DFT results

At the r2SCAN meta-GGA level, F segregant at the N-terminated Ir(111)/WC-type TaN(0001) coincidence interface (most stable interstitial site, one solute atom per 1.02 nm², matched at 16:13 surface cells, rotated by 13.9°, TaN strained by 2.7% and 2.7%) (remark: not checked against measurements; an idealized interface, with no sites tried inside the TaN) shows a segregation energy from a substitutional site in bulk Ir (negative if bound) of -3.03 eV.
According to RPBE, Ge-doped Σ3 (112)[1$\bar{1}$0] symmetric tilt grain boundary of fcc Ir (one solute atom per 0.72 nm²) (remark: the same calculation in r2SCAN missed its lab check) has a segregation energy from a substitutional site in bulk Ir (negative if bound) (most stable site) of -0.56 eV.